When NpSe2 in P4/nmm is calculated with DFT-r2SCAN, the ρ is 9.03 g/cm^3, the energy above the convex hull of competing phases is 23 meV atom⁻¹, the atomisation energy per atom is 4.80 eV/atom and the N(E_F) is 0.23 per eV per atom.
We ran r2SCAN+rVV10 on CsTaN2 in I-42d and found that its ρ is 6.78 g/cm^3, its energy above the convex hull of competing phases is -256 meV atom⁻¹ and its atomisation energy per atom is 5.85 eV/atom.